First-principles data

We ran r²SCAN on the (100) surface of Bi14Mo5O36 [C2] (ending in O over Bi, from the bulk band edges) and found that its ionization potential is 6.40 eV.
When the (101) surface of BaCuV2O7 [Pnma] (ending in 2 O over Cu, V, 2 O and 2 O, from the bulk band edges) is calculated with HSE, the ionization potential is 8.91 eV.
When the (010) surface of Cs2Zn(N3)4 [Pca21] (ending in Cs (out of Cs2N2) over half a plane of N, half a plane of N, half a plane of N, CsN2 (out of Cs2N2) and N, from the bulk band edges) is calculated with HSE, the ionization potential is 5.22 eV.
We ran HSE on In1 Mo1 O4(0001) surface [P3̄m1, No. 164] (terminated by half a layer of In, with O beneath, from the bulk band edges) and found that its ionization potential is 7.54 eV.
When the (001) surface of tetragonal WO3 [P4/ncc] (ending in half a plane of O over W, 4 O, W and 2 O, from the bulk band edges) is calculated with HSE, the ionization potential is 9.05 eV.
We ran HSE on C₂H₇GdO₈S(001) surface [P1̄, No. 2] (H-terminated, with H beneath, from the bulk band edges) and found that its ionization potential is 7.88 eV.
We ran HSE on the (110) surface of Ag3PdF7 [Cm] (ending in F over Ag, from the bulk band edges) and found that its ionization potential is 8.48 eV.
We ran r²SCAN on delafossite YbAgO₂(011̄2) surface (O-terminated, with YbAg beneath, from the bulk band edges) and found that its ionization potential is 5.07 eV.
We ran HSE on Cd1 Lu2 S4(111) surface [Fd3̄m, No. 227] (terminated by half a layer of Lu, with Cd beneath, from the bulk band edges) and found that its ionization potential is 5.24 eV.
We ran HSE on Br3 In1 Mg1(100) surface [Pnma, No. 62] (In-terminated, with Br, Br, Mg, In, Br, Br and Mg beneath, from the bulk band edges) and found that its ionization potential is 4.92 eV.
When La2 O5 Zn2(010) surface [Pnma, No. 62] (terminated by half a layer of O, with La beneath, from the bulk band edges) is calculated with HSE, the ionization potential is 5.22 eV.
When In1 O8 P2 Sc1(310) surface [I4̄m2, No. 119] (terminated by O (out of InPO₂), with O, O, ScP and O beneath, from the bulk band edges) is calculated with r²SCAN, the ionization potential is 8.48 eV.